r²SCAN + one-dimensional multiphonon theory with HSE06 coupling gives C on Si's site next to interstitial H in α-quartz SiO2 (space group P3221) (net spin 1 μB at charge 0 and 0 μB at charge -1, in a metastable form at charge 0) (remark: one charge is never the lowest (negative U); such values missed their lab check badly, and real capture can be far faster) a direct multiphonon electron capture cross-section at 300 K, charge state 0 of 1.6e-14 cm².
optB88-vdW//rev-vdW-DF2 predicts that the reaction MoH2Cp2* → MoH2(Cp)* + (Cp)* on Si-terminated Mo5Si3(110) (remark: this method puts whole depositions too far uphill) has a Δ_rE for separately adsorbed species of -1.34 eV.
DFT-LDA gives tetragonal (P42/nmc) ZrO₂:Ba with Ba at a cation-site fraction of 6.25% and compensating V_O at an O-site fraction of 3.12% (in-plane lattice fixed to the polar phase's (111) plane at -2% biaxial strain, most stable orientation of this phase, one Zr₃₀Ba₂O₆₂ special quasirandom structure) (remark: the same calculation in r2SCAN+rVV10 missed its lab check; the tetragonal cell is distorted, and is tetragonal only on average) an energy relative to the polar orthorhombic Pca2_1 film of -36.9 meV per formula unit.
HSE06-D3(BJ)//r²SCAN+rVV10 predicts that the etch step (*N)2(*NH)SiF + HF(g) + HF(g) → (*N)2SiF2 + *NH2 + HF(g) (HF breaking the Si-N back bond (to *NH), with a second HF as the proton's relay) on amorphous Si3N4 with 4.3 NH2 and 4.3 NH per nm² (at the Si that starts bonded to F at 1.61, N at 1.70, N at 1.78 and N at 1.82 Å, whose 1.70 Å bond breaks, 1.16 nm² cell) (remark: not checked against measurements; a proton is already shared or passed in the adsorbed state; one patch of a glass that a learned potential made; one site of one small amorphous model; the surface is metastable, as it has a lower form) has a co-adsorption energy of the two reactant molecules (negative if bound) of -1.65 eV.